* cubic Hf$_2$Ru$_6$B [Fm$\bar{3}$m, cubic], at the lattice parameters of Nb$_2$Ru$_6$B: r²SCAN resistivity ρ at 300 K 33.9 μΩ·cm
* trigonal V$_5$W$_4$ [P$\bar{3}$m1, trigonal]: PBEsol resistivity ρ at 300 K 10.2 μΩ·cm
* Ru3Ir2Ag [P3m1]: PBEsol resistivity ρ at 300 K 13.7 μΩ·cm
* Nb3C [Cmcm], on the lattice of V3C: PBEsol resistivity ρ at 300 K 15.1 μΩ·cm